Simulation summary

cubic perovskite lead metagermanate by LDA -> modulus of rigidity (Hill average) 122.7 GPa, E<sub>VRH</sub> 305.1 GPa, C<sub>11</sub> 315.9 GPa, C<sub>12</sub> 139.0 GPa, C<sub>44</sub> 152.8 GPa, ν (Hill average) 0.243
LuY<sub>3</sub>O<sub>6</sub> [#146] by rSCAN (remark: doubtful: it includes the strain energy of another functional's geometry) -> E<sub>f</sub> -3.89 eV atom⁻¹